Fe₃LaBa₂O₉ (P-3m1, no. 164)
functional: vdW-DF-C09
near-Fermi-level density of states (DOS, window half-width ≈ 0.4 eV): 0.337 states/eV per atom
degree of spin polarisation around E_F: -41.64 %
maximum local spin moment: 2.998 Bohr magnetons

TaNbSi2P2 (P4mm), C substituting for P (next to 4 Nb, 4 P and 1 Ta), 1 in 16
functional: TM
near-Fermi-level density of states (DOS, window half-width ≈ 0.4 eV): 0.238 states/eV per atom

GaMo₂C MAX phase (P6₃/mmc, no. 194), Mg_{Ga} defect, on 1 of 8 sublattice sites
functional: r2SCAN
near-Fermi-level density of states (DOS, window half-width ≈ 0.4 eV): 0.534 states/eV per atom

LaFeCoB2 (I-4m2)
functional: mBEEF
remark: doubtful: the average over energy may be far from the value at the Fermi level itself, and can even change the other way
near-Fermi-level density of states (DOS, window half-width ≈ 0.4 eV): 0.511 states/eV per atom